DFT results

With r²SCAN + SOC, we obtain for Ag2InGaTe4 (I-4, No. 82) (remark: The undoped crystal's own electrons and holes change the coefficient by 10 μV/K or more up to 10¹⁸ per cm³ at 600 K and up to 10¹⁹ at 900 K, and the second set's often at heavier doping and lower temperature too. Those values hang on the gap, and on giving electrons and holes the same relaxation time. r2SCAN usually makes a gap too narrow. HSE06 gives these bands a gap of 0.93 eV) a thermoelectric power of the undoped crystal at 300 K of -633 uV/K, a thermoelectric power of the undoped crystal at 600 K of -319 uV/K and a thermoelectric power of the undoped crystal at 900 K of -206 uV/K.

Calculations on Na5Co2S4Br (I4mm) with r²SCAN yield a single-axis rms displacement u_rms (Na, 0 K) of 0.073 Å, a single-axis rms displacement u_rms (Co, 0 K) of 0.047 Å, a single-axis rms displacement u_rms (S, 0 K) of 0.055 Å and a single-axis rms displacement u_rms (Br, 0 K) of 0.057 Å.

Calculations on SrBiO2F (P21/m, No. 11) (calculated at 300 K) with r²SCAN yield a 50% quantile of the κL-weighted phonon frequency distribution for a 100 nm grain size of 54 cm⁻¹ and a 90% quantile of the κL-weighted phonon frequency distribution for a 100 nm grain size of 334 cm⁻¹.

Calculations on Cs2La2CeS6 (C2/m, No. 12) (calculated at 300 K) with r²SCAN+rVV10 yield an intragranular κ_lat along the a axis (grain size 100 nm) of 2.2 W/m-K, a single-grain lattice thermal conductivity κl (b axis, 100 nm grain) of 2.0 W/m-K and a κL ∥ c (within one 100 nm grain) of 1.1 W/m-K.